First-principles data

We ran r²SCAN+rVV10 on Bi$_2$OSe$_2$ in No. 129 and found that its ΔH$_f$ is -0.7 eV/atom.

We ran r²SCAN+U on CrNb$_{15}$Ni$_8$O$_{48}$ in No. 1 (remark: the magnetic order is undecided) and found that its magnetic moment per atom is 0.1 μB/atom.